First-principles data

At the LAK on r²SCAN geometries level, a Zn atom (bonded to 4 O; 3.82 Å from the defect) at an O vacancy (charge +2; the missing O was bonded to 1 In, 1 Ga and 1 Zn; nearest metals Zn at 2.0 Å, Ga at 2.3 Å, In at 2.5 Å, Ga at 3.1 Å and Ga at 3.3 Å) in InGaZnO4 in the amorphous phase (remark: such values missed their lab check; a learned potential made the glass) shows a QCC C_Q for Zn-67 of -10.4 MHz.